Simulation summary

reaction CoCp2(g) + SiCl4(g) + 3 H2(g) → CoSi(s) + 2 CpH(g) + 4 HCl(g) by r2SCAN+rVV10//rev-vdW-DF2 (remark: this method missed its lab check, putting depositions too far uphill) => electronic energy of reaction 1.85 eV, ΔG$_{rxn}$ (200 °C, each gas at 1 bar) 1.10 eV, ΔG$_{rxn}$ (300 °C, each gas at 1 bar) 0.91 eV, ΔG$_{rxn}$ (400 °C, each gas at 1 bar) 0.73 eV
otherwise Cl-terminated Ge(001)-2×1, band of the bend of GeH bonded to three Ge (2 modes per cell) at the reacting site after the step SiH4(g) → SiH3* + H* (at the two atoms of one dimer (bare Ge and bare Ge)), cell covering 2.6 square nanometres by rev-vdW-DF2 (remark: not checked against measurements; the product may have lower forms) => out-of-plane IR intensity per cell 0.4 km/mol
amorphous In-Ga-Zn oxide (In:Ga:Zn = 2:1:1), O atom (neighbours Ga at 1.82 Å (which has 4 O), In at 2.07 Å (5 O), In at 2.17 Å (5 O)), defect-free, quenched sample 5, 1 eV broadening, energy scale calibrated to ZnO's measured peak by r2SCAN with a full core hole (remark: not checked against measurements; a learned potential made the glass) => maximum cross-section σ$_{max}$ of the 1st of 2 O K-edge absorption peaks 1.17 Mb, maximum cross-section σ$_{max}$ of O K-edge absorption peak 2 of 2 0.41 Mb
a-InZnO (In:Zn = 2:1), In atom (with a share of the trapped electrons; neighbours O at 2.09, 2.20, 2.20 and 2.46 Å; nearest metal In at 3.13 Å; 1.71 Å from the defect) at an O vacancy (charge 0; the missing O was bonded to 3 In and 1 Zn; nearest metals In at 1.7 Å, In at 2.2 Å, Zn at 2.3 Å, In at 2.7 Å and Zn at 3.4 Å) by r2SCAN ΔSCF (remark: not checked against measurements; a learned potential made the glass; it may ionize in a larger cell) => In 3d binding energy relative to the average for indium in the defect-free film -0.71 eV
subsurface interstitial F under the N-terminated ε-TaN(10-11) surface, 1.2 F atoms/nm², most stable site 2.15 to 4.3 Å deep by rev-vdW-DF2 => height of the fluorine atom over the uppermost atoms of the pristine surface -4.51 Å, shortest F–Ta distance 2.08 Å, shortest F–N distance 2.34 Å, net charge on fluorine (Bader partitioning) -0.76 e
the aqueous cleavage of the Ge-Ge bond of Ge(OH)2-Ge on an edge of a ten-atom cage cut from germanium and capped with H, as on a (100) face (a cluster model of germanium) by water, 3 further explicit waters, in pure water, direct path with no adduct by r2SCAN-D4/SMD//B3LYP-D4 (remark: this method missed its lab check; no saddle was found, so a constrained structure stands in for it) => relative Gibbs free energy of TS1 (Ge-O bond making, Ge-Ge bond breaking, 25 °C, separated reactants = 0) 120.9 kJ mol⁻¹
a bilayer of PtSSe (S-Pt-Se from the bottom) on ZrS2 in AbC CaB stacking, sites lettered from the bottom, anions in capitals, strained to a common lattice by HSE06-D3(BJ) on r2SCAN+rVV10 geometries (remark: not checked against measurements) => electrostatic potential jump from the vacuum below to the vacuum above 839.9 mV
beta-gallium oxide (C2/m, #12), Pb$_{Ga}$ center, octahedral Ga site, +1 charge state, free-carrier scattering neglected, defect concentration 1×10²⁰ cm⁻³, directionally averaged by HSE06 (partly with r2SCAN force constants) + T-matrix and Boltzmann transport (remark: the same calculation in r2SCAN missed its lab check on dopants that give free carriers; the defect's scattering is probably a little low) => lattice thermal conductivity at 300 K with a boundary scattering length of 20 nm 4.93 W/m·K, lattice thermal conductivity at 300 K with a boundary scattering length of 100 nm 7.27 W/m·K, lattice thermal conductivity at 300 K with a boundary scattering length of 1000 nm 10.4 W/m·K
the reaction (CH3)3CNH2* → (CH3)3CNH* + H* on Mo(110) precovered with 1.7 PhEt per nm², 1.75 nm² cell, PhEt: ethylbenzene by RPBE//rev-vdW-DF2 (remark: the barrier may be too high, as the path starts above the reactants' lowest state; the layer rearranges into a higher form than its reference, and a lower one may exist; the search may have missed a lower arrangement of the layer) => forward barrier E$_{a}$,fwd, referenced to the adsorbed reactant 1.21 eV
an O vacancy with added S near the interface of monoclinic HfO2(001) on amorphous SiO2, 0.7 Å into the monoclinic HfO2 from interface 1 by hybrid DFT (HSE06) (remark: one site in one model) => total spin moment in charge state 0 0.00 μB, shortest bond length of the S atom, to Hf, charge state 0 2.353 Å, intrinsic atomic orbital (IAO) partial charge of S in charge state 0 -0.54 e
glassy SiO_x at x = 1.5 (Si$_{44}$O$_{66}$ structural model), one He atom, at the minimum-energy site of one simulation cell, centre 2.85 Å from the closest atom of the guest-free glass, closest contact He···O = 2.87 Å by r2SCAN on r2SCAN+rVV10 geometries (remark: not checked against measurements; the glass is a bond-switching model) => insertion energy (from the gas phase, negative when bound) 0.00 eV
TiN/o-HfO$_{2}$/TiN stack in short circuit ((001)-oriented Pca2_1 film, Ti-terminated (111) electrodes), 8 cation planes thick, rock-salt TiN strained to fit the film, abrupt single-domain model, polarization counted from cubic fluorite, with 1 O removed for each outermost cation at its top interface, polarized away from the top interface, at the interface that the polarization points away from by r2SCAN+rVV10 (remark: not checked against measurements) => interfacial Hf–Ti contact density (Hf in the film, Ti in the electrode) 28.0 per nm², d$_{min}$(Hf_film–Ti_electrode) 2.95 Å, avg. contact length, film Hf to electrode Ti 3.37 Å
Ta(110) with a terrace Cl coverage of 0.8 nm⁻², etch step *TaO + *Cl → TaOCl(g) (the Ta is an adatom, and takes Cl from the terrace), simulation cell with a 1.23 nm² cross-section parallel to the surface by transition-state theory on RPBE//r2SCAN+rVV10 (remark: not checked against measurements; the products lie above the transition state) => log10 of the first-order rate constant for the step from the initial state, in s⁻¹, at 25 °C 7.4, log10 of the first-order rate constant for the step from the initial state, in s⁻¹, at 250 °C 9.7, log10 of the first-order rate constant for the step from the initial state, in s⁻¹, at 600 °C 10.9
supported W_3 cluster on a graphene sheet, energetically preferred 3D or upright adsorption geometry by r2SCAN+rVV10 => shortest W-W distance in the cluster 2.31 Å, distance to the nearest surface C atom 2.31 Å, overall charge state of the cluster from Bader charge analysis 1.01 e, net Hirshfeld spin moment of the cluster 0.5 μB, energy to detach the cluster from the support with its shape held frozen (positive if bound) 1.98 eV
Sb on the Si site near the interface of SiO$_{2}$ on Si$_{3}$N$_{4}$, distance to interface 2 = 1.3 Å, in a-SiO$_{2}$, nearest neighbors 1 × N, 3 × O by DFT (r2SCAN) (remark: one site in one model; the same calculation in HSE06 missed its lab check) => effective correlation energy U_eff at charge state 0 0.89 eV
the gas-phase dissociative ionization e⁻ + Co(CO)2(NO)(SMe2) → Co(CO)2(NO) + Me2S⁺ + 2 e⁻ by ωB97M-V//ωB97X-D3(BJ) (remark: not checked against measurements; spin-contaminated) => thermochemical reaction threshold ΔE(0 K) 9.62 eV
otherwise clean GaP(110), reaction SiH3* → SiH2* + H* (decomposition of an adsorbed fragment; the group's H moves to a surface Ga atom that is two bonds from its site, and its Si atom bonds to a surface P atom that is three or more bonds from its site) at two bonded surface atoms (Ga-SiH3 and P-H), 1.25 nm² cell by r2SCAN+rVV10 (remark: not checked against measurements) => E$_{rxn}$ -0.04 eV, reaction energy (to the product, at the best site found) -0.20 eV
Si$_{3}$N$_{4}$(10$\bar{1}$0) (β), bare then modified, 2 N ⟶ 3 O at 6.0 nm⁻², recoil ejection of SiO from the surface, outward normal recoil on the SiO moiety as a whole, bridging ligands shared with neighbours included, surface coordination 3 Si-O/1 O-Si, Si 2.42 Å down from the highest atom, 1.32 nm² surface cell, 0 K, 29.02 eV, one trajectory by r2SCAN molecular dynamics => potential energy gain after 4.86 fs 3.20 eV, potential energy gain after 9.9 fs 6.40 eV, potential energy gain after 14.97 fs 9.26 eV, potential energy gain after 21.01 fs 11.31 eV, potential energy gain after 28.79 fs 14.46 eV, potential energy gain after 37.04 fs 16.60 eV
interstitial B at the coincidence interface of Si-terminated CoSi2(111) with β-Si3N4(0001), Γ = 1/0.49 atoms/nm², 4:1 interface supercell, twisted by 0°, Si$_{3}$N$_{4}$ lattice strained -1.2% and -1.2% by RPBE (remark: the same calculation in r2SCAN missed its lab check; an idealized interface, with no sites tried inside the Si3N4; it's nearly two separate defects in one place; depends on the coverage, as the cell is narrow; the fracture surfaces are metastable) => free-surface minus interface segregation energy per solute atom (Rice-Wang, negative = embrittling), with the solute on the CoSi$_{2}$ fracture surface -0.31 eV
layered hexagonal phase of ZnO with germanium on 4.17% of the cation sites and a compensating cation-vacancy concentration of 4.17% of those sites, constrained to stay flat, zero external stress, random alloy modelled by one Zn$_{44}$Ge$_{2}$O$_{48}$ SQS by r2SCAN+rVV10 => volume per cation site 22.29 Å3, c/a 1.301
hydroxylated (101) surface of α-cristobalite SiO$_{2}$, 4.9 OH nm⁻², all single silanols, reaction O-Si(OEt)3* + H2O + H2O → O-Si(OH)(OEt)2* + EtOH + H2O (co-reactant's ligand exchange; following O-H* + Si(OEt)4 → O-Si(OEt)3* + EtOH; the grafted Si is bonded to one O of the surface), cell cross-section 1.63 nm² parallel to the surface by HSE06-D3(BJ)//r2SCAN+rVV10 (remark: r2SCAN+rVV10 missed its lab check on barriers; a lower path may exist) => activation energy from the adsorbed state 1.62 eV, transition state energy with respect to the isolated reactants 0.43 eV, barrier for the back reaction of the adsorbed products 0.78 eV, max(E$_{j}$ − E$_{i}$) over all states i and later states j of the reaction path, including the desorbed state 1.62 eV
Hf(NH)F$_{2}$(ads) → Hf(NH)F(ads) + F(ads) on HfN(100) with mixed Hf/N termination by harmonic transition-state theory on r2SCAN+rVV10//rev-vdW-DF2 (remark: the same calculation in rev-vdW-DF2 missed its lab check on barriers) => log10 of the forward rate coefficient in s⁻¹ at 200 °C 3.2, log10 of the forward rate coefficient in s⁻¹ at 300 °C 4.8, log10 of the forward rate coefficient in s⁻¹ at 400 °C 5.9, log10 k$_{b}$ (s⁻¹ per site, unit coverages) at 300 °C 4.6
the reaction Ru(tmm)* → Ru* + tmm* on Al/Ru-terminated RuAl(110), tmm: trimethylenemethane by r2SCAN+rVV10//rev-vdW-DF2 (remark: this method puts whole depositions too far uphill; the slab's lower magnetic state isn't used) => ΔE of reaction with adsorbates at infinite separation 0.48 eV
thermal ALD of RuSi on Ru/Si-terminated CsCl-type RuSi(110) from RuH2(PF3)4, then SiCl4, then H2, doses: 10 Pa for 2 s then 100 Pa for 10 s then 100 Pa for 10 s, with 5 s purges by a mean-field microkinetic model on optB88-vdW//rev-vdW-DF2 (worse than guessing on published processes) (remark: this model missed its lab check; growth from the precursor alone may be false; self-limited growth, off the film's composition, with solid RuP favoured; the precursor alone deposits more if its residues can form a compound; growth that counts as self-limited may still rise with the dose) => net Ru growth per cycle at 400 °C 16 atoms/nm²